Calculated properties

| Formula | Space group | Case | Theory | Remark | Result |
|---|---|---|---|---|---|
| polar orthorhombic (Pca21) HfO2 with Y on 12.5% of the cation sites and compensating vacancies on 3.12% of the O sites | - | (111) film at 0% biaxial strain, one quasi-random Hf28Y4O62 cell, single domain, axis 1 the long one and 3 along the polarization as counted from fluorite | r2SCAN | not checked against measurements | clamped-film piezoelectric coefficient d33,f along the film normal -0.63 pm/V |
| amorphous SiO2 with 4.1 OH per nm² | - | reaction Ru(tmm)(CO)3 → Ru(tmm)(CO)2* + CO (Ru(tmm)(CO)3 = tricarbonyl(trimethylenemethane)ruthenium) at a full inhibitor layer of benzotriazole (bound by benzotriazole + OH* → C6H4N3* + H2O; 2.1 per nm²), less one molecule per cell,, 1.45 nm² cell | ωB97M-V//r²SCAN+rVV10 | not checked against measurements; one patch of a glass that a learned potential made; the reference layer relaxed to a lower form; the slab has a lower form | final-state energy with products adsorbed, relative to reactants at infinite separation 0.54 eV; E(separated products) − E(separated reactants) 0.84 eV |
| amorphous SiO2 capped with amorphous Y2O3 | - | Y atom (bonded to 6 O at 2.13 to 2.67 Å; 0.5 Å into the amorphous Y2O3 from the interface) in a stack | HSE06 ΔSCF | atoms' shifts narrowly missed their lab check; one small model of the interface | Y 3d binding energy shift relative to the average inside the amorphous Y2O3 0.96 eV |
| CHC* on Si-terminated tetragonal WSi2(112) | - | in-plane cell area 1.24 nm² | optB88-vdW//rev-vdW-DF2 | not checked against measurements; the surface itself rearranges | mean reaction energy per adsorbate for forming the adlayer from CH4(g) and H2(g), at 11.3 nm⁻² 3.36 eV; mean reaction energy per adsorbate for forming the adlayer from CH4(g) and H2(g), at 12.9 nm⁻² 3.50 eV |
| anatase-phase TiO2 with 1 Ti replaced by Be and 2 O replaced by F in a cell of 8 formula units | - | most favorable arrangement found, P1 symmetry, no external stress, a ≤ b in the ideal anatase frame | LDA | not checked against measurements; includes local shifts around the defects | average a-axis polar displacement of titanium atoms 0.010 angstrom; site-averaged Ti polar displacement δb 0.007 angstrom; average polar shift of Ti in the c direction 0.069 angstrom |
| AsH3 on the clean rutile SnO2(110) surface | - | coverage 0.78 × 10¹⁴ cm⁻², molecular state | r²SCAN+rVV10 | not checked against measurements; depends on the slab's thickness; at best metastable, as a reacted form is lower in r2SCAN+rVV10 | adsorption energy E_ads (negative = exothermic) -1.13 eV |
| V_O near the a-HfO2/a-InGaZn4O7 interface | - | 2.7 Å into the amorphous InGaZn4O7 from interface 1, total charge 0, reaction: the O vacancy + H2 → 2 H on its cations | RPBE | one path at one site in one model; may include a change elsewhere in the stack; not checked against measurements | ETS relative to neutral site + H2(g) 2.35 eV; formation energy of the final state from the neutral site and gas-phase H2 1.51 eV |
| amorphous SiCN:H with a hydrogen content of 39 at.% (simulation cell Si36N22C28H54) | - | reaction Si-C + HF → Si-F + H-C of one molecule with one Si-C bond, at one 1.85 Å bond picked as typical, with the attacked Si bonded to 1 H, 1 N and 2 C, and the leaving C to 1 H and 3 Si at angles of 106°, 110° and 116° to the bond, with the molecule beside it, before it reacts | r²SCAN+rVV10 | the glass is a bond-switching model | r(Si_attacked–C_leaving) 1.85 angstrom; Si–F distance (attacked atom to the molecule's F) 4.80 angstrom; distance between the F of the molecule and the transferred H 0.99 angstrom; distance between the leaving-group carbon and the transferring hydrogen 6.22 angstrom |
| 4H hexagonal LaInO3 | - | stress-free, space group P31c | r²SCAN+rVV10 | not checked against measurements; the 4H hexagonal cell is probably only metastable; the 4H hexagonal cell's phonons weren't tested | min. lattice const. 5.814 angstrom; middle lattice parameter 5.814 angstrom; largest lattice constant 10.299 angstrom; cell volume divided by the number of formula units 75.38 Å³; largest displacement magnitude u_max from ideal positions 1.00 angstrom |
| C | No. 227 | shear plane (001), shear direction [110], remaining stresses zero | RPBE | - | true shear stress τ at γ = 1.4% 7.63 GPa; true shear stress τ at γ = 3.5% 19.0 GPa; true shear stress τ at γ = 7% 37.3 GPa; true shear stress τ at γ = 10.5% 54.4 GPa; true shear stress τ at γ = 14% 69.4 GPa; true shear stress τ at γ = 17.5% 81.2 GPa |
| bare alpha-Al2O3 (0001) | - | surface O atom (bonded to 3 Al, and to Ti of the adsorbate; 0.1 Å below the adsorbate-free surface's top heavy atom; O-Al 1.79 to 1.98 Å, O-adsorbate Ti 2.19 Å) beside intact adsorbed TiCl4, coverage 0.73 × 10¹⁴ cm⁻² | PBEsol ΔSCF on r²SCAN+rVV10 geometries | its lab check passed, but had no case like this; partly dissociated, with a bond stretched by over 18% | BE(O 1s) relative to E_vac of the surface prior to adsorption (single-line experimental calibration) 536.13 eV; EB(O 1s) − EB(substrate O 1s) 0.67 eV |
| TiN(001)–amorphous HfO2–TiN(001) junction with O added at an areal density of 5.2 nm⁻² | - | O atom (bonded to 1 Al at 1.76 Å and 2 Hf at 2.03 to 2.08 Å; bonded to the added Al; 4.0 Å into the amorphous HfO2 from the electrode's outer plane) at Al on Hf's site (3.1 Å into the amorphous HfO2 from the electrode's outer plane) in a stack | PBEsol ΔSCF on r²SCAN geometries | atoms' shifts narrowly missed their lab check; one small model of the interface; the stack has a lower, rebuilt form; includes a wider rearrangement of the stack | O 1s CLS vs. the same atom with the defect absent 0.05 eV; O 1s core-level shift in the initial-state approximation, with respect to the same atom in the absence of the defect -0.28 eV; final-state term of ΔEB(O 1s) relative to the same atom in the defect-free model 0.33 eV |